DFT results

Ti2Si3C5 (R3m) | MACE-MPA-0 (machine-learned potential) | bulk modulus K: 186 GPa